Computed values

crystal	space group	system	method	remark	result
TiMo(PO4)3	R3c	gap: HSE06, wavelength: 633, pitch: 285, height: 316	an index that was given by hand	with an index that was given by hand	efficiency of one zone of a flat lens at a wavelength of 633 nm 21.2 %; 633 nm refractive index (RI) of the film 1.92; imaginary part of the film's refractive index at 633 nm 0.00
orthorhombic SrCaSn	Pnma	-	Meep, on r2SCAN with the gap of HSE06	-	efficiency of one zone of a flat lens at a wavelength of 633 nm 11 %
tetragonal Ag2CdGeTe4	I-4	gap: HSE06, wavelength: 633, pitch: 285, height: 316	an index that was given by hand	with an index that was given by hand	efficiency of one zone of a flat lens at a wavelength of 633 nm 83.7 %; 633 nm refractive index (RI) of the film 3.35; imaginary part of the film's refractive index at 633 nm 0.00
tetragonal BaSr3Ti4O12	P4/mmm	-	Meep, on r2SCAN with the gap of HSE06	-	efficiency of one zone of a flat lens at a wavelength of 633 nm 46 %